Ta4N5 (I4/m) / r²SCAN / mean Ta Bader volume: 10.4 Å³ / mean N Bader volume: 11.7 Å³
AgZrTiS4 (Imm2) / r²SCAN / mean Ag Bader volume: 21.1 Å³ / mean Zr Bader volume: 12.8 Å³ / mean Ti Bader volume: 9.7 Å³ / mean S Bader volume: 25.6 Å³
SrIn3Bi2 (C2/m) / r2SCAN+rVV10 / mean Sr Bader volume: 21.3 Å³ / mean In Bader volume: 29.0 Å³ / mean Bi Bader volume: 40.7 Å³
Ti2NbIn (P4/mmm) / r²SCAN / mean Ti Bader volume: 13.0 Å³ / mean Nb Bader volume: 22.0 Å³ / mean In Bader volume: 25.3 Å³
ZnMn4Se8 (F-43m) / r²SCAN / mean Zn Bader volume: 14.9 Å³ / mean Mn Bader volume: 10.7 Å³ / mean Se Bader volume: 28.3 Å³
Ba2AgIn3Al4 (P-4m2) / r²SCAN / mean Ba Bader volume: 27.8 Å³ / mean Ag Bader volume: 27.8 Å³ / mean In Bader volume: 32.0 Å³ / mean Al Bader volume: 19.6 Å³
filled skutterudite ThFe4P12 / r²SCAN / mean Th Bader volume: 18.5 Å³ / mean Fe Bader volume: 9.9 Å³ / mean P Bader volume: 14.8 Å³
RaPb2O2Te (P21/m) / r2SCAN+rVV10 / mean Ra Bader volume: 29.9 Å³ / mean Pb Bader volume: 27.9 Å³ / mean O Bader volume: 15.6 Å³ / mean Te Bader volume: 46.8 Å³
Sr2Sb2O5 (Pnma) / r²SCAN / mean Sr Bader volume: 17.6 Å³ / mean Sb Bader volume: 22.3 Å³ / mean O Bader volume: 17.0 Å³
BaSr2SnO5 (Immm) / r²SCAN / mean Ba Bader volume: 25.1 Å³ / mean Sr Bader volume: 17.0 Å³ / mean Sn Bader volume: 9.6 Å³ / mean O Bader volume: 15.3 Å³
Zr4Ti (Ibam) / r²SCAN / mean Zr Bader volume: 23.1 Å³ / mean Ti Bader volume: 18.3 Å³
C2Br2F4 (P21/c) / r2SCAN+rVV10 / mean C Bader volume: 4.2 Å³ / mean Br Bader volume: 35.1 Å³ / mean F Bader volume: 14.7 Å³
IrVTe4 (Cm) / r2SCAN+rVV10 / mean Ir Bader volume: 19.7 Å³ / mean V Bader volume: 11.0 Å³ / mean Te Bader volume: 30.2 Å³
W2Rh5Pt5 (C2/m) / r²SCAN / mean W Bader volume: 12.5 Å³ / mean Rh Bader volume: 14.1 Å³ / mean Pt Bader volume: 16.0 Å³
LaAu3Al2 (Cmmm) / r²SCAN / mean La Bader volume: 21.8 Å³ / mean Au Bader volume: 24.9 Å³ / mean Al Bader volume: 11.4 Å³
La2YMg5 (I4/mmm) / r²SCAN / mean La Bader volume: 31.9 Å³ / mean Y Bader volume: 25.1 Å³ / mean Mg Bader volume: 27.0 Å³